{"formula": "TiNbGe", "sg": "P-62m", "xc": "HISS", "remark": "doubtful: the average over energy may be far from the value at the Fermi level itself, and can even change the other way", "density of electronic states g(E) within roughly 0.2 eV on either side of the Fermi level [states/eV per atom]": 0.390}
{"formula": "antifluorite Rb2O", "sg": "Fm-3m", "xc": "SCAN+rVV10", "formation enthalpy [eV atom⁻¹]": -1.16, "experiment": "formation enthalpy = -330 kJ/mol, or -1.14 eV/atom (antifluorite, 298 K)"}
{"formula": "Mg2CdS2Se", "sg": "R3m", "xc": "PET-OMAD-S (machine-learned potential)", "formation enthalpy [eV atom⁻¹]": -1.11}
{"formula": "NbPt3", "sg": "Pm-3m", "case": "on the lattice of NbCo3", "xc": "HSE06", "computed bandgap energy [eV]": 0.00}
{"formula": "RhFeSi2", "sg": "P4/mmm", "xc": "HSE06", "magnetization M [Bohr magnetons per atom]": 0.37}
{"formula": "Ru3Zn2Si", "sg": "Cmmm", "xc": "r2SCAN", "lowest optical-branch frequency at the BZ center (negative for an imaginary mode) [cm^-1]": 64.74}
{"formula": "PbLi2", "sg": "Cmcm", "xc": "r2SCAN", "remark": "without LO-TO splitting", "highest Γ-point phonon frequency [cm^-1]": 353}
{"formula": "InCuPdHf", "sg": "F-43m", "xc": "PBEsol", "computed bandgap energy [eV]": 0.00}
{"formula": "Ru2MoW", "sg": "P4/mmm", "xc": "LDA", "volume [Å³/atom]": 14.2}
{"formula": "AgCuAu2Sc2", "sg": "I4/mmm", "xc": "optB86b-vdW", "volume [Å³/atom]": 17.5}
{"formula": "Mg3InAlS6", "sg": "R3m", "xc": "HSE06+D3(BJ)", "volume [Å³/atom]": 21.1}
{"formula": "PtHfZr", "sg": "P4/nmm", "xc": "HSE06", "computed bandgap energy [eV]": 0.00}